Task: estimate the r²SCAN result for AgRb3 (space group No. 11).
Answer: density 2.28 g/cm³, E_compound − E_competing phases 43 meV atom⁻¹, cohesive energy per atom 1.24 eV atom⁻¹ and total DOS at the Fermi energy 0.54 per eV per atom

Task: estimate the r2SCAN, with independent particles result for DyErNi3OP3 (space group No. 129).
Answer: optical constant k of the film at 193 nm 1.33 and Re(ñ) of the film at 193 nm 2.21